PET-OMAD-S (machine-learned potential) predicts that tetragonal K2SrCdBi2 (space group P-4m2) has an elastic Debye temperature of 137.6 K.
DFT (PBEsol) predicts that the (11-20) surface of hexagonal Sc2PBi (space group P63/mmc) (slab thickness = 9.4 Å) has a work function of 3.64 eV.
rev-vdW-DF2 gives trigonal SrIn2Ge2O8 (space group P-3) (remark: doubtful: it includes the strain energy of another functional's geometry) a formation energy of -1.89 eV/atom.
r²SCAN+rVV10 gives the neutral niobium vacancy in rhombohedral Nb2V3Al (space group R-3m) (periodic cell with 24 atoms) a density of states within about 0.4 eV of the Fermi level of 1.021 states/eV per atom.
DFT (LDA) predicts that the neutral silicon vacancy (6-fold site) in hexagonal Ni2Si3 (space group P63/mmc) (periodic cell with 40 atoms) has a density of states within about 0.4 eV of the Fermi level of 0.340 states/eV per atom.
MS0 gives GdNiP (space group P63/mmc) a density of states within about 0.4 eV of the Fermi level of 0.375 states/eV per atom, a spin polarisation near the Fermi level of 32.27 % and a largest spin moment on one atom of 6.946 μB.
hybrid DFT (HSE06) gives the (100) surface of CaTl2Br4 (space group C2/m) (12.2 Å film) an electron affinity of 2.48 eV.
MACE-MPA-0 (machine-learned potential) gives the neutral titanium vacancy (site 4 of 4) in tetragonal Ti4Cu3Al (space group P4mm) (32-atom host supercell, chemical potentials taken from the elemental phases) a formation energy of 2.31 eV.